Cu2GeTeS2 in Imm2
functional: Meep, on r²SCAN+rVV10 with the gap of HSE06
efficiency of a flat lens's zone at 532 nm: 10.1 %

Tl2PbZrS4 in C2/c
functional: Meep, on r²SCAN with the gap of HSE06
efficiency of a flat lens's zone at 532 nm: 83.2 %

monoclinic ordered Ga0.75Al0.25N in Pm, No. 6
functional: Meep, on r²SCAN with the gap of HSE06
efficiency of a flat lens's zone at 532 nm: 39.6 %

tetragonal ordered RaHf0.75Ti0.25O3 in P4/mmm, No. 123
functional: Meep, on r²SCAN with the gap of HSE06
efficiency of a flat lens's zone at 532 nm: 35.7 %

RbReO4 in I41/a
functional: Meep, on r²SCAN+rVV10 with the gap of HSE06
efficiency of a flat lens's zone at 532 nm: 18.9 %

beta-tellurium trioxide
functional: Meep, on r²SCAN+rVV10 with the gap of HSE06
efficiency of a flat lens's zone at 532 nm: 34.7 %

monoclinic Ba2GeAs2 in P2_1/c, No. 14
functional: Meep, on r²SCAN with the gap of HSE06
efficiency of a flat lens's zone at 532 nm: 10.4 %

monoclinic SnGeS3 in P2_1/c, No. 14, gap: HSE06, wavelength: 532, pitch: 239, height: 266
functional: an index that was given by hand
remark: with an index that was given by hand
efficiency of a flat lens's zone at 532 nm: 77.8 %
film's refractive index n at 532 nm: 2.98
film's extinction coefficient k at 532 nm: 0.00

rutile tin dioxide in P4_2/mnm, No. 136
functional: Meep, on r²SCAN+rVV10 with the gap of HSE06
efficiency of a flat lens's zone at 532 nm: 24.3 %

trigonal ordered Mg0.125Cd0.875O in P3m1, No. 156
functional: Meep, on r²SCAN with the gap of HSE06
efficiency of a flat lens's zone at 532 nm: 15.3 %

tetragonal ordered PbZr0.5Ti0.5O3 in P4mm, No. 99
functional: Meep, on r²SCAN with the gap of HSE06
efficiency of a flat lens's zone at 532 nm: 56.9 %

cubic mercury indium sulfide in Fd-3m, No. 227
functional: Meep, on r²SCAN with the gap of HSE06
efficiency of a flat lens's zone at 532 nm: 26.2 %

orthorhombic zirconium molybdate in Pmn2_1, No. 31
functional: Meep, on r²SCAN with the gap of HSE06
efficiency of a flat lens's zone at 532 nm: 24.4 %

orthorhombic Ba3Sb2O in Pbam, No. 55
functional: Meep, on r²SCAN with the gap of HSE06
efficiency of a flat lens's zone at 532 nm: 19 %

KNaTeO3 in P-3
functional: Meep, on r²SCAN with the gap of HSE06
efficiency of a flat lens's zone at 532 nm: 16.1 %

hexagonal Ba3Te2O9 in P6_3/mmc, No. 194
functional: Meep, on r²SCAN with the gap of HSE06
efficiency of a flat lens's zone at 532 nm: 21.1 %

monoclinic Tl2PbZrSe4 in C2/c, No. 15
functional: Meep, on r²SCAN with the gap of HSE06
efficiency of a flat lens's zone at 532 nm: 29.2 %

monoclinic Cu2SiTe3 in Cc, No. 9
functional: Meep, on r²SCAN+rVV10 with the gap of HSE06
efficiency of a flat lens's zone at 532 nm: 10.1 %

Ag2GeTeS2 in Imm2, gap: HSE06, wavelength: 532, pitch: 239, height: 266
functional: an index that was given by hand
remark: with an index that was given by hand
efficiency of a flat lens's zone at 532 nm: 19.3 %
film's refractive index n at 532 nm: 3.00
film's extinction coefficient k at 532 nm: 0.38

cubic SrTiO3 in Pm-3m
functional: Meep, on r²SCAN with the gap of HSE06
efficiency of a flat lens's zone at 532 nm: 47 %

orthorhombic K2Hg3Ge2Se8 in Aea2, No. 41
functional: Meep, on r²SCAN with the gap of HSE06
efficiency of a flat lens's zone at 532 nm: 73.4 %